Simulation summary

crystal, symmetry, system, method, remark, result
rhombohedral La6MoO12, R-3, "Mo self-interstitial (Mo_i), Δμ at the growth limit of lowest defect ΔHf", r²SCAN with HSE06 band edges, further charges may be stable, defect formation energy at mid-gap -1.01 eV
monoclinic HfO2, P21/c, "Pb on Hf's site, in the growth that favours it most", r²SCAN with HSE06 band edges, further charges may be stable, formation energy at the VBM for charge state 0 1.17 eV; formation energy at the VBM for charge state -1 4.41 eV; formation energy at the VBM for charge state -2 7.44 eV
tetragonal Sr5Sn2As, I4/mcm, -, DFT-r2SCAN, -, zz component of the Sn electric-field-gradient tensor in its principal axis system 20.4 ×10²¹ V/m²; asymmetry parameter of the electric field gradient at Sn 0.39; zz component of the As electric-field-gradient tensor in its principal axis system 1.14 ×10²¹ V/m²; asymmetry parameter of the electric field gradient at As 0.00; As quadrupolar coupling magnitude 8.57 MHz; highest-frequency As NQR line 4.28 MHz
monoclinic Co2Ni8Pd, C2/m, -, r²SCAN with spin–orbit coupling, -, local orbital moment on Co with [0.71 0 1] as the spin quantisation axis 0.087 μ_B; local orbital moment on Pd with [0.71 0 1] as the spin quantisation axis 0.023 μ_B; orbital magnetic moment of cobalt with spins along the b axis 0.080 μ_B; orbital magnetic moment of palladium with spins along the b axis 0.023 μ_B
monoclinic Cu2ZnSiTe3S, Cm, "Mn incorporated on the Zn sublattice (MnZn), Δμ at the growth limit of lowest defect ΔHf", r²SCAN with HSE06 band edges, -, formation energy at the VBM for charge state 0 0.15 eV
cubic RbI(100) with a tetragonal TaP(001) overlayer, -, -, r²SCAN+rVV10, this method failed a lab check: work of separation, separation work 0.30 J/m²
HfMo2–AlGaN2(0001) interface, -, -, r²SCAN with HSE06 band edges, this method failed its lab check, n-SBH 1.17 eV; p-SBH 3.02 eV
orthorhombic HfAuZn2, Cmcm, Au-197 Mossbauer data, DFT-r2SCAN, -, gold quadrupole splitting Δ 2.68 mm/s; zz component of the Au electric-field-gradient tensor in its principal axis system 25.0 ×10²¹ V/m²; asymmetry parameter of the electric field gradient at Au 0.23
CuGa3As2Se2, P-4m2, "Mn on Cu's site, in the growth that favours it most", r²SCAN with HSE06 band edges, further charges may be stable, formation energy at the VBM for charge state +1 -0.27 eV
cubic Sr2AgBi, Fm-3m, -, r²SCAN+rVV10, -, total DOS at the Fermi energy calculated with SOC 0.02 per eV per atom
Cr4InGeN2, P-6m2, -, r²SCAN with spin–orbit coupling, -, magneto-crystalline anisotropy energy density K_MCA -0.44 MJ/m³; MCA energy -0.070 meV per magnetic atom
tysonite LaF3, P-3c1, free carriers (electrons), HSE06 with spin–orbit coupling, "The electrons are so heavy that they may hop rather than move in bands, which the calculation assumes", peak thermoelectric power factor per relaxation time at 300 K 3.9 ×10¹⁰ W/(m K² s); peak thermoelectric power factor per relaxation time at 600 K 2.3 ×10¹⁰ W/(m K² s); peak thermoelectric power factor per relaxation time at 900 K 1.5 ×10¹⁰ W/(m K² s)